Calculated properties

formula & space group & system & functional & remark & result \\
\hline
PbS (lead monosulfide) & Fm-3m & glide on (001) with slip vector 1/2[110], d = 2.99 Å between the atomic planes on either side of the cut & DFT (r2SCAN) & not checked against measurements & unstable stacking fault energy (relaxed only along the normal) 258 mJ/m²; fraction of the slip at the energy's maximum (relaxed only along the normal) 0.5; greatest restoring stress (relaxed only along the normal) 2.11 GPa \\
InN (indium mononitride) & P63mc & glide on (0001) with slip vector 1/3[1-100], glide set, ε∥ = −2% (biaxial, in the slip plane, tension positive) & DFT (r2SCAN) & not checked against measurements & unstable stacking fault energy (relaxed only along the normal) 1559 mJ/m²; fraction of the slip at the energy's maximum (relaxed only along the normal) 0.5; greatest restoring stress (relaxed only along the normal) 24.93 GPa; fault energy after the whole slip (relaxed only along the normal) 66.8 mJ/m² \\
AlSb (aluminium antimonide) & F-43m & glide on (111) with slip vector 1/2[1-10], slip between the closely spaced atomic planes (glide set) & DFT (r2SCAN) & not checked against measurements & unstable stacking fault energy (also relaxed sideways) 1130 mJ/m²; fraction of the slip at the energy's maximum (also relaxed sideways) 0.25 \\
ZnTe (zinc telluride) & F-43m & glide on (111) with slip vector 1/6[11-2], glide set, n = 2×10²⁰ cm⁻³ & PBEsol on r2SCAN geometries & not checked against measurements & unstable stacking fault energy (relaxed only along the normal) 660 mJ/m²; fault energy after the whole slip (relaxed only along the normal) 22.9 mJ/m² \\
Ga2O3 (gallium sesquioxide) & C2/m & slip along [010] on the (-201) plane, slip between neighbouring atomic layers 1.07 Å apart, cell setting with b < c < a & PBEsol on r2SCAN geometries & not checked against measurements & unstable stacking fault energy (also relaxed sideways) 669 mJ/m² \\
InAs & F-43m & slip by 1/2[1-10] on (111), in the shuffle set, with 2×10²⁰ free holes per cm³ & HSE06 on r2SCAN geometries & not checked against measurements; the cell has little or no gap & unstable stacking fault energy (also relaxed sideways) 817 mJ/m² \\
InP & F-43m & slip by 1/2[1-10] on (111), in the shuffle set, with 10×10²⁰ free electrons per cm³ & PBEsol on r2SCAN geometries & not checked against measurements & unstable stacking fault energy (also relaxed sideways) 522 mJ/m² \\
Pt3Ti & Pm-3m & slip by 1/2[1-10] on (111), between atomic planes 2.26 Å apart & DFT (r2SCAN) & not checked against measurements & unstable stacking fault energy (relaxed only along the normal) 774 mJ/m²; fraction of the slip at the energy's maximum (relaxed only along the normal) 0.54; greatest restoring stress (relaxed only along the normal) 10.27 GPa; fault energy after the whole slip (relaxed only along the normal) 370 mJ/m² \\
Rh (elemental rhodium) & Fm-3m & glide on (111) with slip vector 1/6[11-2], 2% biaxial compressive strain in the plane & DFT (r2SCAN) & not checked against measurements & unstable stacking fault energy (relaxed only along the normal) 492 mJ/m²; fraction of the slip at the energy's maximum (relaxed only along the normal) 0.57; greatest restoring stress (relaxed only along the normal) 9.26 GPa; fault energy after the whole slip (relaxed only along the normal) 261 mJ/m² \\
SiC & P63mc & slip by 1/3[2-1-10] on (0001), 4H polytype, in the shuffle set, with 10×10²⁰ free electrons per cm³ & PBEsol on r2SCAN geometries & not checked against measurements & unstable stacking fault energy (relaxed only along the normal) 3530 mJ/m² \\
Re (rhenium) & P63/mmc & glide on (10-10) with slip vector 1/3[-12-10], 2% biaxial compressive strain in the plane & PBEsol on r2SCAN geometries & not checked against measurements & unstable stacking fault energy (relaxed only along the normal) 789 mJ/m² \\
CdS (cadmium monosulfide) & P63mc & glide on (10-10) with slip vector 1/3[-12-10], interplanar spacing at the slip plane 2.42 Å, 3% tensile strain normal to the slip plane, work against the constant normal stress included & DFT (r2SCAN) & not checked against measurements & unstable stacking fault energy (relaxed only along the normal) 560 mJ/m²; fraction of the slip at the energy's maximum (relaxed only along the normal) 0.5; greatest restoring stress (relaxed only along the normal) 4.50 GPa \\
CdTe (cadmium(II) telluride) & F-43m & glide on (111) with slip vector 1/2[1-10], shuffle-set slip, 2×10²⁰ conduction electrons per cubic centimeter & PBEsol on r2SCAN geometries & not checked against measurements & unstable stacking fault energy (also relaxed sideways) 367 mJ/m² \\
ZnS & P63mc & slip by 1/3[-12-10] on (10-10), between atomic planes 1.10 Å apart, between its closer planes & LDA on r2SCAN geometries & not checked against measurements & unstable stacking fault energy (also relaxed sideways) 1238 mJ/m² \\
BN & F-43m & slip by 1/2[1-10] on (111), in the shuffle set, with 10×10²⁰ free holes per cm³ & HSE06 on r2SCAN geometries & not checked against measurements & unstable stacking fault energy (also relaxed sideways) 6993 mJ/m² \\
Ir3Ta & Pm-3m & glide on (001) with slip vector 1/2[110], d = 1.95 Å between the atomic planes on either side of the cut & DFT (r2SCAN) & not checked against measurements & unstable stacking fault energy (relaxed only along the normal) 2041 mJ/m²; fraction of the slip at the energy's maximum (relaxed only along the normal) 0.53; greatest restoring stress (relaxed only along the normal) 24.83 GPa; fault energy after the whole slip (relaxed only along the normal) 672 mJ/m² \\
GaP & P63mc & slip by 1/3[-12-10] on (10-10), between atomic planes 2.22 Å apart & LDA on r2SCAN geometries & not checked against measurements & unstable stacking fault energy (relaxed only along the normal) 1433 mJ/m² \\
BeO (beryllium monoxide) & P63mc & glide on (10-10) with slip vector 1/3[-12-10], slip between atomic layers 1.54 Å apart, 2% in-plane biaxial tension & PBEsol on r2SCAN geometries & not checked against measurements & unstable stacking fault energy (relaxed only along the normal) 2643 mJ/m² \\
Ag (metallic silver) & Fm-3m & glide on (110) with slip vector 1/2[1-10] & LDA on r2SCAN geometries & not checked against measurements & unstable stacking fault energy (relaxed only along the normal) 544 mJ/m² \\
CuPd & Pm-3m & slip along [001] on the (100) plane & PBEsol on r2SCAN geometries & not checked against measurements & unstable stacking fault energy (relaxed only along the normal) 1385 mJ/m² \\
Y (yttrium) & P63/mmc & glide on (11-22) with slip vector 1/3[-1-123] & PBEsol on r2SCAN geometries & not checked against measurements & unstable stacking fault energy (also relaxed sideways) 547 mJ/m² \\
GaN (gallium mononitride) & F-43m & glide on (111) with slip vector 1/2[1-10], slip between the closely spaced atomic planes (glide set) & HSE06 on r2SCAN geometries & not checked against measurements; the cell has little or no gap & unstable stacking fault energy (also relaxed sideways) 1853 mJ/m² \\
TiAl (titanium monoaluminide) & P4/mmm & glide on (111) with slip vector 1/6[11-2], 3% out-of-plane compression, with work against the resulting constant stress counted in the energy & PBEsol on r2SCAN geometries & not checked against measurements & unstable stacking fault energy (relaxed only along the normal) 404 mJ/m²; fault energy after the whole slip (relaxed only along the normal) 163 mJ/m² \\
Sn (elemental tin) & I41/amd & slip along [100] on the (010) plane & LDA on r2SCAN geometries & not checked against measurements & unstable stacking fault energy (relaxed only along the normal) 323 mJ/m² \\
ZnSe (zinc monoselenide) & F-43m & glide on (111) with slip vector 1/2[1-10], shuffle plane, 3% tension along the slip-plane normal, work done against that constant stress included & DFT (r2SCAN) & not checked against measurements & unstable stacking fault energy (also relaxed sideways) 775 mJ/m²; fraction of the slip at the energy's maximum (also relaxed sideways) 0.5 \\
AlP (aluminum monophosphide) & F-43m & glide on (110) with slip vector 1/2[1-10] & LDA on r2SCAN geometries & not checked against measurements & unstable stacking fault energy (relaxed only along the normal) 1546 mJ/m² \\
Ta & Im-3m & slip by [001] on (110) & LDA on r2SCAN geometries & not checked against measurements & unstable stacking fault energy (relaxed only along the normal) 1713 mJ/m² \\
InSb (indium monoantimonide) & F-43m & glide on (111) with slip vector 1/6[11-2], twinning GSFE path, glide set, starting from a crystal with an intrinsic stacking fault on the adjacent plane & DFT (r2SCAN) & not checked against measurements & unstable stacking fault energy (relaxed only along the normal, relative to the perfect crystal) 926 mJ/m²; fraction of the slip at the energy's maximum (relaxed only along the normal) 0.5; greatest restoring stress (relaxed only along the normal) 11.11 GPa; fault energy after the whole slip (relaxed only along the normal, relative to the perfect crystal) 36.4 mJ/m² \\
TaSi2 (tantalum disilicide) & P6222 & slip along [0001] on the (01-10) plane, d = 0.66 Å between the atomic planes on either side of the cut & DFT (r2SCAN) & not checked against measurements & unstable stacking fault energy (relaxed only along the normal) 3077 mJ/m²; fraction of the slip at the energy's maximum (relaxed only along the normal) 0.23; greatest restoring stress (relaxed only along the normal) 38.25 GPa \\
ZrN (zirconium(III) nitride) & Fm-3m & glide on (110) with slip vector 1/2[1-10], ε∥ = +2% (biaxial, in-plane, tension positive) & PBEsol on r2SCAN geometries & not checked against measurements & unstable stacking fault energy (relaxed only along the normal) 1413 mJ/m² \\
Zn & P63/mmc & slip by 1/3[2-1-10] on (0001) & RPBE on r2SCAN geometries & not checked against measurements & unstable stacking fault energy (relaxed only along the normal) 201 mJ/m² \\
BeTe & F-43m & slip by 1/2[110] on (001), between atomic planes 1.42 Å apart & LDA on r2SCAN geometries & not checked against measurements & unstable stacking fault energy (relaxed only along the normal) 2221 mJ/m² \\